Formula	Symmetry	Method	Result
HfVFe4	F-43m	r2SCAN	average Bader charge of Hf 1.40 e; average Bader charge of V 0.79 e; average Bader charge of Fe -0.55 e
orthorhombic Y₂ZrCo₂	Immm	r2SCAN	electron occupation of the 4d subshell per yttrium atom 2.1; band center ε_4d − E_F of occupied Y states -1.76 eV; electron occupation of the 4d subshell per zirconium atom 3.2; band center ε_4d − E_F of occupied Zr states -1.67 eV; electron occupation of the 3d subshell per cobalt atom 7.9; band center ε_3d − E_F of occupied Co states -1.83 eV